Q: What does DFT-PBEsol give for Sc in hcp Ru at the symmetric tilt grain boundary with boundary plane (11-21) and rotation axis [1-100] (one impurity atom per 0.84 nm²) (remark: the same calculation in r2SCAN missed its lab check)?
A: The segregation energy from a substitutional site in bulk Ru (negative if bound) (most stable site) is -0.61 eV.